First-principles data

bare Ru(0001), reaction Ru(tmm)(CO)3 → C7H5O3Ru* + H* (by C-H scission; Ru(tmm)(CO)3 = tricarbonyl(trimethylenemethane)ruthenium) at a full inhibitor layer of ethanol (bound by EtOH → C2H5O* + ½ H2; 5.7 per nm²), less one molecule per cell,, 1.57 nm² cell by rev-vdW-DF2//r2SCAN+rVV10 (remark: not checked against measurements; the inhibitors move aside, over an unknown barrier) → TS energy relative to separated reactants 0.53 eV, energy barrier with respect to the adsorbed state 0.87 eV, increase in TS energy caused by the inhibitor, relative to the uninhibited surface, each at its best site 3.57 eV
bond-breaking step that turns adsorbed CH3CHCH2 into adsorbed CH2CHCH2 plus hydrogen adatom on Al/Rh-terminated RhAl(110) by RPBE//rev-vdW-DF2 (remark: not checked against measurements) → surface reaction energy ΔE, each adsorbate in its own cell 0.07 eV
Cu (Fm-3m), B-H pair (interstitial B and interstitial H), 108-site supercell, 5.08 Å apart, sharing no host neighbours, B beside 6 Cu, H beside 6 Cu by r²SCAN → excess relaxation volume of the pair over the two separated defects combined 0.2 Å³, maximum host-atom displacement 0.16 angstrom, Bader charge on B -0.25 e, minimum B-Cu distance 1.94 angstrom, Bader charge on H -0.28 e, minimum H-Cu distance 1.81 angstrom
tau-Co23B6 by optB88-vdW//rev-vdW-DF2 (remark: not checked against measurements; a lower electronic state may exist) → harmonic formation enthalpy at 298 K -0.135 eV atom⁻¹
bixbyite indium sesquioxide (Ia-3), Bi at the In position, In site type: 6 × O at mean 2.19 Å, spin polarization 0 μB at q = +2 and 1 μB at q = +1, metastable minimum used for q = +2 by DD-r2SCAN → (2+/+) CTL above the VBM 2.16 eV, (2+/+) CTL below the CBM 1.36 eV
ruthenium adatom on platinum (100) by r2SCAN+rVV10 → minimum adatom–Pt distance in the ground-state adsorption geometry 2.53 angstrom, had at the global-minimum site (zero at the clean surface's outermost atom) 1.55 angstrom, q_Bader at the most stable adsorption site 0.53 e, adatom local spin magnetic moment, magnitude, by Hirshfeld analysis at the energetically most favourable site 2.72 Bohr magnetons
TiN(100) slab with N/Ti termination and a NH2 adsorbate layer, slab area 1.07 × 10⁻¹⁴ cm² per cell by RPBE//rev-vdW-DF2 (remark: not checked against measurements; the surface itself rearranges; at best metastable in rev-vdW-DF2; a forced packing, past saturation) → mean reaction energy per adsorbate for forming the adlayer from NH3(g) and H2(g), at 13.0 nm⁻² 0.71 eV
amorphous-phase Ga2O3, O atom (bonded to 3 Ga; 1.76 Å from the defect) at interstitial H (charge -1; as a hydroxyl; nearest metals Ga at 2.4 Å, Ga at 2.4 Å, Ga at 2.5 Å, Ga at 2.8 Å and Ga at 3.2 Å) by r²SCAN (remark: such values missed their lab check; a learned potential made the glass; metals trap two of the electrons, and in HSE06 such forms are almost never as stable as charge +1; includes a lasting rearrangement of the glass) → electric quadrupole coupling constant C_Q of the O-17 nucleus -4.53 MHz, quadrupolar asymmetry parameter ηQ 0.84